Computed values

[DFT-HSE06] CaSb (#194), (0001)-plane biaxial strain: +1.5% (remark: doubtful): ΔE vs. the undeformed cell = 3.950 meV per atom
[PET-OMat-S (machine-learned potential)] Si3GeSn2 (#156), (0001)-plane biaxial strain: -3%: ΔE vs. the undeformed cell = 15.17 meV per atom, average in-plane stress (σ_xx + σ_yy)/2 (tensile > 0) = -2.835 GPa
[HSE06+D3] cinnabar (HgS), under biaxial strain of +1.5% in the (11-20) plane, other dimensions fixed: ΔE vs. the undeformed cell = 1.054 meV per atom, average in-plane stress (σ_xx + σ_yy)/2 (tensile > 0) = 0.514 GPa
[PET-OMat-S (machine-learned potential)] Ga6AlPSb6 (Imm2), -2% biaxial strain in the (001) plane: ΔE vs. the undeformed cell = 5.977 meV per atom, average in-plane stress (σ_xx + σ_yy)/2 (tensile > 0) = -1.723 GPa
[DFT-r2SCAN] Ga3PAsSb (#156), +2% axial strain in the [0001] direction: ΔE vs. the undeformed cell = 3.834 meV per atom, uniaxial stress (+ tensile, − compressive) = 2.618 GPa
[MACE-MPA-0 (machine-learned potential)] In4GaAs2Sb3 (#119), +1% axial strain in the [100] direction: ΔE vs. the undeformed cell = 0.552 meV per atom, uniaxial stress (+ tensile, − compressive) = 0.549 GPa
[DFT-PBEsol] In3Ga4P4As3 (R3m), -4.5% biaxial strain in the (0001) plane, other dimensions held: ΔE vs. the undeformed cell = 55.74 meV per atom, average in-plane stress (σ_xx + σ_yy)/2 (tensile > 0) = -9.209 GPa
[EAM (force field)] D019 Co3W (#194), (10-10)-plane biaxial strain: +1.6%: ΔE vs. the undeformed cell = -55.63 meV per atom, average in-plane stress (σ_xx + σ_yy)/2 (tensile > 0) = -5.098 GPa
[PET-OMat-S (machine-learned potential)] Ni3Pt4W2 (#12), -2.4% axial strain in the [100] direction: ΔE vs. the undeformed cell = 6.029 meV per atom, uniaxial stress (+ tensile, − compressive) = -5.836 GPa
[DFT-PBEsol] CdPb4S4Te (#87), +0.5% axial strain in the [100] direction: ΔE vs. the undeformed cell = 0.129 meV per atom, uniaxial stress (+ tensile, − compressive) = 0.370 GPa
[MACE-MPA-0 (machine-learned potential)] Ta3W2Mo3 (Immm), +0.8% uniaxial strain along [010]: ΔE vs. the undeformed cell = 0.870 meV per atom, uniaxial stress (+ tensile, − compressive) = 2.098 GPa
[MACE-MPA-0+D3(BJ) (machine-learned potential)] InF3 (#167), (0001)-plane biaxial strain: -3%: ΔE vs. the undeformed cell = 2.409 meV per atom, average in-plane stress (σ_xx + σ_yy)/2 (tensile > 0) = -0.903 GPa
[r2SCAN+rVV10] Sn3TiS7Te (#156), -1.2% axial strain in the [11-20] direction: ΔE vs. the undeformed cell = 1.183 meV per atom, uniaxial stress (+ tensile, − compressive) = -1.261 GPa
[r2SCAN+D3(BJ)] C5H13N3O3 (#2), (001)-plane biaxial strain: +1%: ΔE vs. the undeformed cell = 0.246 meV per atom, average in-plane stress (σ_xx + σ_yy)/2 (tensile > 0) = 0.450 GPa
[DFT-r2SCAN] Na3Sc3Ga2N6 (P-6), +1.6% biaxial strain in the (0001) plane: ΔE vs. the undeformed cell = 3.179 meV per atom, average in-plane stress (σ_xx + σ_yy)/2 (tensile > 0) = 2.360 GPa
[PET-OMat-S (machine-learned potential)] ordered Zn0.5Cd0.5Te (#115), -1.5% axial strain in the [110] direction: ΔE vs. the undeformed cell = 0.628 meV per atom, uniaxial stress (+ tensile, − compressive) = -0.414 GPa
[DFT-PBEsol] PdCo5 (#123), (110)-plane biaxial strain: +3% (remark: doubtful): ΔE vs. the undeformed cell = 14.98 meV per atom
[PET-MAD-S 1.6 (machine-learned potential)] Rh3IrCaSr (#160), (11-20)-plane biaxial strain: +3%: ΔE vs. the undeformed cell = 19.65 meV per atom, average in-plane stress (σ_xx + σ_yy)/2 (tensile > 0) = 5.391 GPa
[MACE-MPA-0 (machine-learned potential)] GaCoSc2Ge (#12), -4.5% axial strain along [100] at fixed cross-section: ΔE vs. the undeformed cell = 18.71 meV per atom, uniaxial stress (+ tensile, − compressive) = -8.418 GPa
[PET-OMat-S (machine-learned potential)] FeAuSb4 (P2/m), +1.5% biaxial strain in the (001) plane: ΔE vs. the undeformed cell = 3.802 meV per atom, average in-plane stress (σ_xx + σ_yy)/2 (tensile > 0) = 1.686 GPa
[DFT-r2SCAN] Sn2Mo15Se19 (#167), (0001)-plane biaxial strain: -2%: ΔE vs. the undeformed cell = 3.477 meV per atom, average in-plane stress (σ_xx + σ_yy)/2 (tensile > 0) = -1.256 GPa
[DFT-PBEsol] Pt3HgIn2 (P4/mmm), +3% biaxial strain in the (001) plane (remark: doubtful): ΔE vs. the undeformed cell = 2.961 meV per atom
[PET-OMAD-S (machine-learned potential)] Cd3HgSe2Te2 (#160), under biaxial strain of -3% in the (10-10) plane, other dimensions fixed: ΔE vs. the undeformed cell = 18.79 meV per atom, average in-plane stress (σ_xx + σ_yy)/2 (tensile > 0) = -3.409 GPa
[mBEEF] ordered Cd0.5Hg0.5S (#160), (10-10)-plane biaxial strain: +0.75%: ΔE vs. the undeformed cell = 0.505 meV per atom, average in-plane stress (σ_xx + σ_yy)/2 (tensile > 0) = 0.608 GPa
[DFT-r2SCAN] H3GaNF3 (#39), (010)-plane biaxial strain: +0.75%: ΔE vs. the undeformed cell = 0.074 meV per atom, average in-plane stress (σ_xx + σ_yy)/2 (tensile > 0) = 0.644 GPa
[rVV10] C18H8N4O2 (C2/m), +1% uniaxial strain along [100]: ΔE vs. the undeformed cell = 0.040 meV per atom, uniaxial stress (+ tensile, − compressive) = 0.081 GPa
[EAM (force field)] Ti5Co4Al (P4/mmm), -2% biaxial strain in the (110) plane (remark: doubtful: it relaxed to a cell whose proportions differ from the given one's by over 8%): ΔE vs. the undeformed cell = 6.684 meV per atom, average in-plane stress (σ_xx + σ_yy)/2 (tensile > 0) = -3.758 GPa
[r2SCAN+D3(BJ)] Pt2SnO6 (#12), shear strain of +1.5% between the [001] and [010] directions: ΔE vs. the undeformed cell = 0.551 meV per atom, shear component of the stress tensor = 0.964 GPa
[PET-MAD-S 1.6 (machine-learned potential)] Al5NiAgBa (#12), +1.5% axial strain in the [010] direction: ΔE vs. the undeformed cell = 1.373 meV per atom, uniaxial stress (+ tensile, − compressive) = 1.494 GPa
[DFT-PBEsol] SnBi4S7 (Cm), -4.5% uniaxial strain along [100]: ΔE vs. the undeformed cell = 5.373 meV per atom, uniaxial stress (+ tensile, − compressive) = -1.673 GPa
[MACE-MPA-0 (machine-learned potential)] Al2V3C2N3 (#160), (10-10)-plane biaxial strain: -3%: ΔE vs. the undeformed cell = 23.32 meV per atom, average in-plane stress (σ_xx + σ_yy)/2 (tensile > 0) = -14.85 GPa
[DFT-HSE06] Fr2ZnCdAs2 (P-6m2), +0.5% biaxial strain in the (0001) plane: ΔE vs. the undeformed cell = 0.528 meV per atom, average in-plane stress (σ_xx + σ_yy)/2 (tensile > 0) = 0.484 GPa